MgGa2GeO6 (P-1, No. 2) by DFT-r2SCAN => E_f -2.20 eV/atom
ScSi2O6 (P-1, No. 2) by DFT-r2SCAN => ρ_calc 3.01 g cm⁻³, E_hull (compound itself excluded from the hull) 34 meV atom⁻¹, cohesion energy 6.46 eV/atom
PbTiO4 (P2/c, No. 13) by r²SCAN+rVV10 => total magnetic moment per atom 0.00 μ_B/atom
BC3N (R-3m, No. 166) by DFT-r2SCAN => E_f -0.55 eV/atom
LiBaLaIrO6 (F-43m), (311) surface by DFT-r2SCAN (remark: perhaps lowered by a distortion) => surface formation energy 0.99 J/m^2
Ba2AgAu6 (C2, No. 5) by DFT-r2SCAN => ρ_calc 11.74 g cm⁻³, E_hull (compound itself excluded from the hull) 17 meV atom⁻¹, cohesion energy 3.62 eV/atom, total density of states (TDOS) at E_F 0.25 per eV per atom
Pd2VGe (P63/mmc, No. 194) by DFT-r2SCAN => largest atomic magnetic moment 2.28 Bohr magnetons, magnetisation μ_0M 0.00 T, absolute DOS spin polarization at E_F 0.00 %, energy change from FM to the most stable non-FM ordering -101 meV per magnetic atom
Ta2FeB2 (P4/mbm, No. 127) by DFT-r2SCAN => compression modulus 272 GPa
PNO5 (P21, No. 4) by r²SCAN+rVV10 => calculated smallest direct gap 2.80 eV
SrCa3Pb2Sn2Po6Te2 (Fmmm), (101) surface by r²SCAN+rVV10 => surface formation energy 0.50 J/m^2
BaYAuSe3 (P21/m, No. 11) by DFT-HSE06 => calculated band gap E_g 1.21 eV
CrRu3Al2 (P-3m1, No. 164), (11-20) facet by DFT-r2SCAN => work function Φ 4.79 eV